Computed values

1. In$_{6}$LaSn$_{6}$Te$_{18}$Tl$_{3}$ (#155): r²SCAN+rVV10 ρ 5.97 g cm⁻³, energy relative to the most stable decomposition products 98 meV atom⁻¹, cohesive energy per atom 3.14 eV atom⁻¹
2. B$_{3}$Ca$_{5}$FO$_{9}$ (#8): DFT (r2SCAN) static dielectric constant κ 10
3. nickel bromate (#4): r²SCAN+U ρ 4.12 g cm⁻³, energy relative to the most stable decomposition products 87 meV atom⁻¹
4. grossular (Al$_{2}$Ca$_{3}$O$_{12}$Si$_{3}$): DFT (r2SCAN) electron effective mass for density of states calculations 0.62 m0, DOS effective mass m$_{d}$* for holes 10.72 m0, minimum interband spacing to the next-higher band over near-edge electron states 0.34 eV, effective electron mass m$_{n}$* in the direction of lowest mass 0.64 m0, m*$_{e}$ along the heaviest axis 0.64 m0, splitting between the spin-up and spin-down conduction band minima 0.00 eV
5. O$_{8}$Se$_{2}$TeTi (#73): a fit to the RPA's screening (on r²SCAN's bands) inverse screening length 1.32 Å⁻¹
6. BeMg$_{2}$N$_{2}$ (#166), temperature: 300, grain: 20: Boltzmann equation in PET-MAD, on a structure that the potential relaxed and DFT didn't relative weight of the Wigner coherence term in κ$_{lat}$ at 300 K (BTE with an ML interatomic potential) 0.40 %, Γ$_{4ph}$/Γ$_{total}$ of heat-carrying modes (300 K, BTE, ML potential) 3.9 %, phonon MFP at 50% of cumulative κ$_{L}$ at 300 K from the Boltzmann transport equation with an MLIP 67.1 nm, lattice thermal conductivity along the a axis at 300 K from the Boltzmann transport equation with a machine learning interatomic potential 42.98 W m⁻¹ K⁻¹, lattice thermal conductivity along the b axis at 300 K from the Boltzmann transport equation with a machine-learning potential 42.98 W m⁻¹ K⁻¹, c-axis lattice thermal conductivity at 300 K from the Boltzmann transport equation with a machine-learned potential 43.40 W m⁻¹ K⁻¹
7. kyanite (Al2SiO5) (P-1), temperature: 300: Boltzmann equation in PET-MAD, on a structure that the potential relaxed and DFT didn't average lattice thermal conductivity at 300 K from the Boltzmann transport equation with a machine-learned potential 21.16 W m⁻¹ K⁻¹, κ$_{L}$ along the highest-κ$_{L}$ direction (BTE, MLIP, 300 K) 23.71 W m⁻¹ K⁻¹, Boltzmann-transport lattice thermal conductivity κ$_{l}$ along the poorest-conducting direction at 300 K from a machine-learned force field 19.34 W m⁻¹ K⁻¹, anisotropy factor κ$_{lat}$(max)/κ$_{lat}$(min) at T = 300 K from the BTE with MLIP force constants 1.23, orientation-averaged phonon thermal conductivity at 300 K excluding phonon-isotope scattering (BTE with MLIP force constants) 21.19 W m⁻¹ K⁻¹, mode-averaged relative phonon linewidth ⟨Γ/ω⟩ (MLFF + BTE, 300 K) 0.81 % [experiment: thermal conductivity = 17.4 W/(m K) (kyanite, polycrystal, 298 K)]
8. Bi$_{6}$CdTe$_{4}$ (#156): r²SCAN+rVV10 calculated electronic band gap 0.0 eV
9. Cs$_{2}$F$_{2}$O$_{2}$Si (#62): hybrid DFT (HSE06) calculated E$_{g}$ (direct) 5.87 eV, calculated fundamental gap including spin–orbit effects 5.86 eV
10. B$_{4}$Gd$_{2}$IrMn (#11), (10-1) facet: r²SCAN+rVV10 surface energy γ 2.0 J/m^2
11. HfO$_{6}$Ti$_{5}$ (#189): phonons alone in r²SCAN, at 300 K electron mean free path at 300 K 25.4 nm
12. Al$_{3}$F$_{12}$MgNO (#8): r²SCAN+rVV10 ρ 2.56 g cm⁻³, energy relative to the most stable decomposition products 5 meV atom⁻¹, cohesive energy per atom 5.07 eV atom⁻¹